Simulation summary

According to DFT-PBEsol, TiRuAuPt [Pmmm] (remark: without LO-TO splitting) has a highest zone-center phonon frequency of 218 cm-1.

At the hybrid DFT (HSE06) level, AgRhSe2 [R-3m] (remark: without LO-TO splitting) shows a highest zone-center phonon frequency of 245 cm-1.

According to DFT-PBEsol, Y3LuB4 [Cm] (biaxially strained by -1.6% in the (001) plane) (remark: without LO-TO splitting) has a highest zone-center phonon frequency of 1027 cm-1.

According to hybrid DFT (HSE06), Ir2CoNi [C2/m] (remark: without LO-TO splitting) has a highest zone-center phonon frequency of 261 cm-1.

According to DFT-PBEsol, In4NAs3 [P3m1] (under 4.5 GPa pressure) (remark: without LO-TO splitting) has a highest zone-center phonon frequency of 511 cm-1.

At the DFT (r2SCAN) level, ScIrGa2 [Cmcm] (under 4.5 GPa pressure) (remark: without LO-TO splitting) shows a highest zone-center phonon frequency of 247 cm-1.

According to DFT (r2SCAN), CuSc3N2S2 [P-4m2] (remark: without LO-TO splitting) has a highest zone-center phonon frequency of 536 cm-1.

At the DFT-PBEsol level, Ba2CdTe2F2 [P-4m2] (remark: without LO-TO splitting) shows a highest zone-center phonon frequency of 250 cm-1.

According to EAM (force field), CoNi3 [R-3m] (biaxially strained by +2.4% in the (0001) plane) (remark: without LO-TO splitting) has a highest zone-center phonon frequency of 307 cm-1.

According to vdW-DF-cx, K2CuIrH6 [P-3m1] (biaxially strained by -0.5% in the (0001) plane) (remark: without LO-TO splitting) has a highest zone-center phonon frequency of 1937 cm-1.

According to HSE12s+SOC, L10 VPt ((001) biaxial strain, ε∥ = +2%, ε⊥ = 0) (remark: without LO-TO splitting) has a highest zone-center phonon frequency of 232 cm-1.

According to DFT (r2SCAN), Co7Cu [Fm-3m] (remark: without LO-TO splitting) has a highest zone-center phonon frequency of 302 cm-1.

At the DFT (r2SCAN) level, InGa3Sb2As2 [R3m] (remark: without LO-TO splitting) shows a highest zone-center phonon frequency of 256 cm-1.

At the DFT-PBEsol level, IrN2 [P21/c] (remark: without LO-TO splitting) shows a highest zone-center phonon frequency of 882 cm-1.

At the DFT (LDA) level, 1T-zirconium ditelluride [P-3m1] (+3% axial strain along [11-20] at fixed cross-section) (remark: without LO-TO splitting) shows a highest zone-center phonon frequency of 216 cm-1.

At the PET-MAD-S 1.6 (machine-learned potential) level, La2Rh [R-3m] (biaxially strained by -1.6% in the (0001) plane) (remark: without LO-TO splitting) shows a highest zone-center phonon frequency of 141 cm-1.

At the DFT-PBEsol level, Sc2ZrZn6 [P6/mmm] (remark: without LO-TO splitting) shows a highest zone-center phonon frequency of 235 cm-1.

According to PET-OMat-S (machine-learned potential), AgGa3 [P4/mmm] (remark: without LO-TO splitting) has a highest zone-center phonon frequency of 144 cm-1.

According to hybrid DFT (HSE06), CuAu2In4 [R-3m] (remark: without LO-TO splitting) has a highest zone-center phonon frequency of 200 cm-1.

According to PET-OMAD-S (machine-learned potential), RbK3Se2 [P-4m2] (remark: without LO-TO splitting) has a highest zone-center phonon frequency of 131 cm-1.

At the PET-OMAD-S (machine-learned potential) level, Ti2Pt2GeSi [R3m] (remark: without LO-TO splitting) shows a highest zone-center phonon frequency of 332 cm-1.

At the DFT (r2SCAN) level, ScAlN2 [P4/mmm] (-1.2% biaxial strain in the (001) plane) (remark: without LO-TO splitting) shows a highest zone-center phonon frequency of 646 cm-1.

According to DFT-PBEsol, Hg2Cd3S4Se [R3m] (biaxially strained by +3% in the (0001) plane) (remark: without LO-TO splitting) has a highest zone-center phonon frequency of 277 cm-1.

According to hybrid DFT (HSE06), ZrAgZnIn [P4mm] (remark: without LO-TO splitting) has a highest zone-center phonon frequency of 183 cm-1.